First-principles data

Compound & System & Theory & Remark & Result \\
\hline
amorphous SiO2 bearing 4.1 OH groups per square nanometer & surface O atom (bonded to Si, and to P of the adsorbate; 0.6 Å below the adsorbate-free surface's top heavy atom; one of 2 alike) beside the adsorbed product of the step O-H* + O-POCl2* → (O)2POCl* + HCl (earlier: POCl3 binds at O-H and loses Cl as HCl), coverage 0.69 × 10¹⁴ cm⁻² & r²SCAN on r²SCAN+rVV10 geometries & one small patch, and a learned potential made the glass; the surface is metastable, as it has a lower form; the product may have lower forms & Bader charge of O (ground state) -1.57 e; Bader charge of O (with the core hole, counting its charge) -0.89 e; range of the initial-state O 1s shifts over the like atoms (highest less lowest) 0.14 eV \\
hydroxylated m-ZrO2(-111) at a bridging OH coverage of 4.5 nm⁻² & O atom (bonded to H and C, and to Zr of the surface; donating an H bond to O) of intact adsorbed BuOH, coverage 0.75 × 10¹⁴ cm⁻² & r²SCAN on r²SCAN+rVV10 geometries & a bond of the surface opens & Bader charge of O (ground state) -1.27 e; Bader charge of O (with the core hole, counting its charge) -0.76 e; adsorbate's gain of Bader electrons with the core hole (which overstates the charge transfer) 0.22 \\
monoclinic HfO2 & Sc–W complex (Sc_Hf–W_Hf), net charge +1 e & r2SCAN & - & Bader charge of O (one atom 1.2 Å from the defect's centre) -1.20 e; Bader charge of O (one atom 1.3 Å from the defect's centre) -1.14 e; Bader charge of O (one atom 2.4 Å from the defect's centre) -1.16 e; Bader charge of O (one atom 2.5 Å from the defect's centre) -1.29 e; Bader charge of O (mean over 2 atoms 2.6 Å from the defect's centre) -1.33 e; Bader charge of O (one atom 3.0 Å from the defect's centre, the lower in value of 2 sorts there) -1.36 e \\